At the LDA level, rhombohedral lanthanum iridium oxide (La₆IrO₁₂) [R3̄] shows a magnetic moment per atom of 0.16 μB/atom.

At the r2SCAN level, VPt3 [Pm-3m] (+3% biaxial strain in the (001) plane) (remark: doubtful) shows an average Fermi velocity of 2.843 10⁵ m/s.

According to r2SCAN, wurtzite HgS [P63mc] (remark: doubtful: it includes the strain energy of another functional's geometry) has a ΔEf of -0.25 eV per atom. Experimentally, HgS (phase not stated) has a formation enthalpy of -13.9 kcal/mol (298 K).

According to r2SCAN, orthorhombic Zr₅In₃ intermetallic [Cmmm] has a volume per atom of 22.3 Å^3/atom.